At the level of a mean-field microkinetic model on optB88-vdW//rev-vdW-DF2 (worse than guessing on published processes), thermal atomic layer deposition of HfSi on the silicon-terminated HfSi(210) surface (lattice parameters b < c < a) using HfCl4 followed by SiH2Cl2 (doses: 10 Pa for 2 s then 100 Pa for 10 s, with 5 s purges) (remark: this model missed its lab check; some by-products' volatility is assumed; no growth of HfSi; that may be false, as this functional puts deposition too far uphill) shows a net areal density of Hf atoms added per cycle at 100 °C of 0.00 atoms/nm², a net areal density of Si atoms added per cycle at 100 °C of 0.00 atoms/nm², a net areal density of Hf atoms added per cycle at 200 °C of 0.00 atoms/nm², a net areal density of Si atoms added per cycle at 200 °C of 0.00 atoms/nm², a net areal density of Hf atoms added per cycle at 300 °C of 0.00 atoms/nm² and a net areal density of Si atoms added per cycle at 300 °C of 0.00 atoms/nm².